First-principles data

LDA predicts that zincblende beryllium telluride has a static dielectric constant κ of 8. SOGGA gives RbMgAuSe2 (Cmme) a static dielectric constant κ of 12.